When an O atom (bonded to 1 Ga and 3 Zn; 3.48 Å from the defect) at interstitial H (charge +1; as a hydroxyl; nearest metals Ga at 2.6 Å, In at 2.8 Å, Ga at 2.9 Å, Zn at 3.0 Å and Zn at 3.4 Å) in InGaZnO4 in a low-density amorphous state at 4.75 g/cm³ is calculated with LAK on r2SCAN geometries (remark: such values missed their lab check; a learned potential made the glass), the ¹⁷O quadrupole coupling constant (C_Q) is -1.51 MHz.